Simulation summary

| Formula | System | Functional | Remark | I_IR per cell (E ⊥ surface) [km/mol] |
|---|---|---|---|---|
| (101)-oriented alpha-cristobalite SiO₂ with 4.9 Q3 Si-OH surface sites per nm² | band of the Si-O stretch of OH bonded to Si (mixed with the motion of the slab's own bonds; bend of OH bonded to Si; 2 modes per cell) at the reacting site before the step O-SiMe3* + InMe3 → O-InMe2* + SiMe4 (earlier: SiMe3(NMe2) binds at O-H and loses NMe2 as HNMe2), 1.6 nm² cell | PBEsol | not checked against measurements | 2.8 |